Simulation summary

Task: estimate the binary-encounter-Bethe (BEB) theory on G0W0 levels//ωB97X-D3(BJ) result for gaseous Si(NH3) (name: amminesilicon) (remark: not checked against measurements).
Answer: total electron-impact ionization cross section at 50 eV 8.67 Å², total electron-impact ionization cross section at 70 eV 8.37 Å², total electron-impact ionization cross section at 100 eV 7.58 Å², total electron-impact ionization cross section at 200 eV 5.49 Å², total electron-impact ionization cross section at 500 eV 3.03 Å² and total electron-impact ionization cross section at 1000 eV 1.79 Å²

Q: What does HISS + transition-state theory with r2SCAN prefactors give for H_i in amorphous InGaZnO4 with a low mass density of 5.53 g/cm³ (168-atom sample no. 3) (remark: a learned potential made the glass; the activation energy is too high, to judge by measurements)?
A: The common logarithm of the pre-exponential diffusion constant D₀ in cm² s⁻¹, charge state +1, 100 to 400 °C is -2.7.

Q: What does r2SCAN+rVV10 give for the etch step (*O)SiF3 + PF3(g) → *OPF2 + SiF4(g) (PF3 breaking the last Si-O back bond; once the site has reacted with 1 HF) on SiO2(0001) (α-quartz, 9.7 geminal SiOH/nm²) (1.44 nm² cell) (remark: this method missed its lab check on barriers)?
A: The E_act (adsorbed reactants → TS) is 2.27 eV, the TS energy relative to isolated reactants is 2.04 eV, the reverse barrier from the adsorbed products is 1.97 eV and the effective barrier (largest energy rise from an earlier to a later state along the pathway, including desorption) is 2.27 eV.

Q: What does r2SCAN+rVV10 give for HfS2 (P-3m1, No. 164) (1T polytype, in tension along [0001], other stresses relaxed)?
A: The volume change at 1% tensile strain is 0.9 %, the volume change at 2.5% tensile strain is 2.3 %, the volume change at 5% tensile strain is 4.7 %, the volume change at 7.5% tensile strain is 7.2 %, the volume change at 8.8% tensile strain is 8.4 % and the volume change at 10% tensile strain is 9.6 %.

Q: What does optB88-vdW//rev-vdW-DF2 give for Al(CH3)Cl on θ-CuAl2(101), Al/Cu termination (remark: the same calculation in rev-vdW-DF2 missed its lab check)?
A: The formation energy referenced to solid Al and gas-phase CH4, HCl and H2 is -1.53 eV.

Task: estimate the PBEsol ΔSCF on r2SCAN+rVV10 geometries result for a C atom (in C2H6Al; bonded to 3 H and Al; C-Al 1.97 Å) of the adsorbed product of the step O-H* + AlMe3 → O-AlMe2* + CH4 on hydroxylated bixbyite Y2O3(111) surface with 3.1 bridging OH groups per nm² (coverage 0.52 per nm²) (remark: its lab check passed, but had no case like this; the product may have lower forms).
Answer: C 1s BE (vs. E_vac of the adsorbate-free surface, one-point calibration to experiment) 287.07 eV

Task: estimate the PBEsol ΔSCF on r2SCAN+rVV10 geometries result for a Ti atom (bonded to 4 O, and to 2 Mo of the surface) of intact adsorbed Ti(OMe)4 on bare Mo(110) (coverage 0.89 per nm²) (remark: not checked against measurements; less sure for a transition metal in a compound).
Answer: core-level Ti 2p3/2 binding-energy shift (relative to Ti bonded to 4 O in gaseous Ti(OMe)4, after adding the adsorbate-free surface's work function) -3.01 eV

Task: estimate the PBEsol on rescaled r2SCAN geometries result for interstitial C in Ti5Si3 (P63/mcm) (most stable site, C next to 6 Ti, C taken from diamond) (remark: not checked against measurements).
Answer: E_sol (no ZPE) -2.00 eV

Q: What does LAK on r2SCAN geometries give for an O atom (bonded to 2 In and 2 Zn; 3.95 Å from the defect) at interstitial H (charge -1; as a hydroxyl; nearest metals Zn at 2.3 Å, Zn at 2.4 Å, In at 2.4 Å, Zn at 2.5 Å and Ga at 3.3 Å) in a-InGaZnO (In:Ga:Zn = 2:1:2) (remark: such values missed their lab check; a learned potential made the glass; it may ionize in a larger cell; metals trap two of the electrons, and in HSE06 such forms are almost never as stable as charge +1)?
A: The ¹⁷O quadrupolar coupling constant C_Q is -1.62 MHz.

Task: estimate the G0W0@ωB97X-D3(BJ)//ωB97X-D3(BJ) result for gaseous Ti(vinyl)(OMe)3 (name: trimethoxo(vinyl)titanium) (remark: not checked against measurements).
Answer: binding energy of the occupied level numbered 1 from the HOMO, degenerate sets counted once 9.5 eV, binding energy of the occupied level numbered 2 from the HOMO, degenerate sets counted once 9.5 eV, binding energy of the occupied level numbered 3 from the HOMO, degenerate sets counted once 10.5 eV, binding energy of the occupied level numbered 4 from the HOMO, degenerate sets counted once 10.8 eV, binding energy of the occupied level numbered 5 from the HOMO, degenerate sets counted once 11.3 eV and binding energy of the occupied level numbered 6 from the HOMO, degenerate sets counted once 13.3 eV

Task: estimate the ωB97X-D3(BJ) result for the product complex of the gas-phase protolysis Rh(C2H4)2(acac) + HBr → Rh(C2H4)2Br + Hacac (singlet; Hacac: acetylacetone (enol), acac: acetylacetonate).
Answer: d(Rh–O) for the bond broken by the reaction 2.14 Å, bond order (Mayer) of the Rh–O bond broken on going from reactants to products 0.17, d(H–Br) for the bond broken by the reaction 4.17 Å, bond order (Mayer) of the H–Br bond broken on going from reactants to products 0.00, Rh-Br internuclear distance for the bond formed in going from reactants to products 2.47 Å and Rh-Br Mayer bond order (bond formed by the reaction) 0.74

Task: estimate the r²SCAN result for a Ga atom (bonded to 5 O at 1.86 to 2.01 Å) in amorphous Ga2O3 (defect-free, quenched sample 5) (remark: such values missed their lab check; a learned potential made the glass).
Answer: ⁷¹Ga C_Q 17.6 MHz and electric field gradient asymmetry parameter 0.83